Simulation summary

AlPS₄ in P-42c (scheme: MBD-FI, parts: chains) was studied in HSE06+MBD-FI, where its binding energy of chains in HSE06+MBD-FI equals 82 meV/Å.